Calculated properties

crystal & space group & theory & remark & formation energy [eV per atom] \\
\hline
AgF$_{4}$Sc & #123 & PBEsol & - & -2.85 \\
CdPb$_{2}$Se$_{6}$Sn$_{3}$ & #12 & HSE06 & - & -0.49 \\
OY$_{4}$ & #221 & HSE06 & - & -1.05 \\
Ag$_{2}$NaTe$_{2}$Tl & #164 & WC & - & -0.32 \\
SbSeZn & #31 & HSE06 & doubtful: it includes the strain energy of another functional's geometry & -0.19 \\
ZrInSe & P4/nmm & HSE06 & doubtful: it includes the strain energy of another functional's geometry & -0.87 \\
Na2HgSiS2Se2 & Fmm2 & r2SCAN+SOC & - & -0.84 \\
As$_{3}$MoTaW & #146 & vdW-DF-cx & doubtful: it includes the strain energy of another functional's geometry & -0.21 \\
Ag$_{2}$AsNi$_{3}$ & #166 & optB88-vdW & - & -0.01 \\
Al$_{5}$As$_{2}$In$_{3}$P$_{6}$ & #160 & PET-MAD-S 1.6 (machine-learned potential) & - & -0.55 \\
Rh4NiAu & P4/mmm & PBEsol & - & 0.10 \\
Y2AlInCl8 & P-1, No. 2 & optB86b-vdW & doubtful: it includes the strain energy of another functional's geometry & -1.89 \\
LaMgNi$_{2}$P$_{2}$ & #164 & MS0 & - & -0.84 \\
Hg$_{4}$Se$_{5}$Sn & #82 & HSE06 & - & -0.27 \\
Hf2TiS6 & P-3m1 & rVV10 & - & -1.59 \\
Mo$_{3}$TaTi$_{2}$ & #10 & LDA & - & -0.10 \\
C$_{3}$Si$_{2}$Ta & #156 & MS1 & - & 0.05 \\
Cu$_{3}$Rh & #25 & PBEsol & - & 0.07 \\
Br$_{3}$Cu$_{2}$IK$_{6}$ & #5 & r2SCAN & - & -1.11 \\
C$_{2}$Nb$_{3}$ & #164 & r2SCAN+SOC & - & -0.62 \\
PtAgGa6 & P-6m2 & r2SCAN & doubtful: it relaxed to a cell whose proportions differ from the given one's by over 8% & 0.04 \\
Ge$_{3}$S$_{2}$Se$_{6}$Zr & #6 & r2SCAN+D3(BJ) & - & -0.51 \\
AlHg$_{4}$InSi$_{2}$Sr$_{2}$ & #5 & LDA & doubtful: it includes the strain energy of another functional's geometry & -0.35 \\
F$_{6}$KPtRb & #149 & r2SCAN & - & -2.33 \\
Ba2Zn4AlGaPb2 & Amm2 & HSE06 & - & -0.33 \\
AgBiLi$_{2}$S$_{4}$ & #121 & HSE06 & doubtful: it includes the strain energy of another functional's geometry & -0.55 \\
Hf$_{2}$MoN$_{3}$ & #71 & PBEsol & - & -1.38 \\
ReSnS4 & No. 8 & r2SCAN+rVV10+SOC & - & -0.34 \\
AuCuPd$_{2}$ & #123 & r2SCAN+D3(BJ) & - & -0.11 \\
AgSi$_{3}$Sr & #107 & optB88-vdW & doubtful: it includes the strain energy of another functional's geometry & -0.18 \\
BGaTi$_{3}$ & #63 & r2SCAN+SOC & doubtful: it includes the strain energy of another functional's geometry & -0.52 \\
matlockite-type bismuthyl iodide & - & LDA & doubtful: it includes the strain energy of another functional's geometry & -1.32 \\